First-principles data

* sulfur-doped cubic BN (space group F-43m), 6.25% N-site substitution, 5.3×10²¹ cm⁻³, neutral dopants in a periodic supercell, undoped r2SCAN lattice parameters, without SOC: LAK on r2SCAN geometries (remark: the same calculation in HSE06 missed its lab check) optical effective mass (undoped host with as many electrons in rigid bands) 0.487 m_e, unscreened plasma energy (undoped host with as many electrons in rigid bands) 3.88 eV
* P-4m2 Si3Ge with 7.5×10²⁰ Zn atoms/cm³ occupying 6.25% of the Ge positions, long-range-ordered alloy, regularly spaced neutral dopants, constrained to the pristine r2SCAN cell, no SO coupling: r²SCAN (remark: the same calculation in HSE06 missed its lab check) optical effective mass (undoped host with as many holes in rigid bands) 0.373 m_e, unscreened plasma energy (undoped host with as many holes in rigid bands) 2.36 eV
* Sn-doped BP (F-43m, 6.25% of B sites substituted, 2.7×10²¹ cm⁻³), neutral dopants in a periodic supercell, undoped r2SCAN lattice parameters, without SOC: TASK on r2SCAN geometries (remark: the same calculation in HSE06 missed its lab check) optical effective mass (undoped host with as many electrons in rigid bands) 0.418 m_e, unscreened plasma energy (undoped host with as many electrons in rigid bands) 2.97 eV
* cubic SrTiO3 (Pm-3m) with Nb on 3.7% of the Ti sites (6.2×10²⁰ cm⁻³), periodic array of neutral dopants, at the undoped r2SCAN lattice, no spin-orbit coupling: LAK on r2SCAN geometries (remark: the same calculation in HSE06 missed its lab check; forms that distort the whole host were lower) optical effective mass (undoped host with as many electrons in rigid bands) 0.748 m_e, unscreened plasma energy (undoped host with as many electrons in rigid bands) 1.07 eV
* hydrogen-doped cubic-phase SrTiO3 (Pm-3m) (H on 1.23% of O sites, 6.2×10²⁰ H atoms per cm³), neutral dopants in a periodic supercell, undoped r2SCAN lattice parameters, without SOC: LAK on r2SCAN geometries (remark: the same calculation in HSE06 missed its lab check) optical effective mass (undoped host with as many electrons in rigid bands) 0.748 m_e, unscreened plasma energy (undoped host with as many electrons in rigid bands) 1.07 eV